When BaSrGa2 (space group P-1) (P-1 order with 67% unlike pairs) is calculated with r2SCAN (remark: doubtful: the cells may differ in a second way, such as a distortion that only some of them made, so their differences needn't come from the stated change), the crystal density is 4.101 g/cm³. We ran r2SCAN on NiRuCu6 (space group #123) and found that its crystal density is 9.602 g/cm³, its mean nearest-neighbour distance is 2.513 Å, its cell length a is 5.177 Å, its c lattice constant is 3.491 Å and its mean distance between the ruthenium site and the 12 closest atoms is 2.571 Å. When Nb5CoSi2 (space group #115) is calculated with r2SCAN, the crystal density is 7.725 g/cm³, the mean nearest-neighbour distance is 2.560 Å, the cell length a is 5.012 Å, the c lattice constant is 4.961 Å and the mean distance between the niobium site and the 14 closest atoms is 2.902 Å. We ran HSE06 on AgCd2AlSe4 (space group #1) (ordered, space group P1, 58% unlike pairs) and found that its crystal density is 5.205 g/cm³, its mean nearest-neighbour distance is 2.484 Å, its cell length a is 8.121 Å, its cell parameter along the b axis is 8.142 Å and its c lattice constant is 8.446 Å.